Task: estimate the r2SCAN result for an O atom (bonded to 1 Ga and 2 Zn; 3.29 Å from the defect) at an O vacancy holding one H (charge +1; as H on metal; the missing O was bonded to 1 In and 3 Zn; nearest metals Zn at 1.9 Å, In at 1.9 Å, Zn at 2.0 Å, Zn at 3.1 Å and Zn at 3.2 Å) in amorphous InGaZnO4 of low density (4.75 g/cm³) (remark: such values missed their lab check; a learned potential made the glass).
Answer: C_Q (e²qQ/h) of ¹⁷O 4.75 MHz and quadrupole asymmetry parameter η 0.55